perovskite SrTiO3 with 7 Ba for Sr in 8 formula units, one quasi-random cell, stress-free by DFT-PBEsol (remark: not checked against measurements) → energy measured from the phase-separated perovskites 0.125 SrTiO₃ + 0.875 BaTiO₃ 8.6 meV per formula unit